Computed values

According to r²SCAN, a Zn atom (bonded to 4 O at 1.91 to 2.09 Å) in low-density a-InGaZnO4 model with ρ = 5.24 g·cm⁻³ (quenched structure 4, no defects) (remark: such values missed their lab check; a learned potential made the glass) has a ⁶⁷Zn quadrupole coupling C_Q (eQV_zz/h) of 17.4 MHz and a quadrupolar asymmetry of 0.82.